First-principles data

We ran revPBE on NNb in P6<sub>3</sub>mc (remark: doubtful: it includes the strain energy of another functional's geometry) and found that its E − E(WC-type) is 359.4 meV per atom. We ran WC on PW in P6<sub>3</sub>mc (remark: doubtful: it includes the strain energy of another functional's geometry) and found that its E − E(WC-type) is 550.4 meV per atom.